Simulation summary

With r²SCAN+rVV10, we obtain for SiH3(NiPr2) adsorbed on α-cristobalite SiO2(101) with 4.9 F per nm² (coverage 0.61 per nm², intact) a surface deformation energy of 0.01 eV, a ΔE_def of the adsorbate of 0.02 eV, an E_int between the deformed adsorbate and surface of -0.51 eV and a dispersion component of the adsorption energy from the nonlocal correlation functional of -0.34 eV.
Calculations on the reaction Cl* → Cl(g) (desorption of a radical) at a surface Ga atom on otherwise clean GaAs(111)A-2x2 (nothing adsorbed on one neighboring As, simulation cell of 1.66 nm²) with r²SCAN+rVV10 yield an initial-state length of the breaking Ga–Cl bond of 2.21 angstrom.
Calculations on the recoil ejection of O from the surface of rearranged form of fluorinated wurtzite ZnO(10-10), with F (O bonded to 3 Zn atoms of the slab and 1.73 Å lower than the highest atom, initial velocity along the outward normal, 1.34 nm² supercell, T = 0 K) with r²SCAN+rVV10 on r²SCAN geometries (remark: not checked against measurements) yield an unrelaxed removal energy of neutral O (all atoms fixed) of 6.77 eV.
Calculations on the reaction NMe2* → NMe* + CH3* (ligand's decomposition on a metal; following HNMe2 → NMe2* + H) on uncovered W(110) surface (1.13 nm² surface cell) with r²SCAN+rVV10 (remark: not checked against measurements) yield an E_rxn of -1.62 eV and a reaction energy for forming the product at the most favorable site found of -1.74 eV.